| crystal | symmetry | case | method | theoretical smallest direct gap [eV] |
|---|---|---|---|---|
| Hf2CN4 | P-3m1 | - | GW (G0W0@r2SCAN) | 3.889 |
| ZrSi2N4 | R3m | constrained to the ZrGe2N4 lattice | HSEsol | 2.871 |
| Sr6ZrO8 | Fm-3m | - | r2SCAN+rVV10 | 4.191 |
| BaSrCu2S2F2 | P4mm | - | hybrid DFT (HSE06) | 2.902 |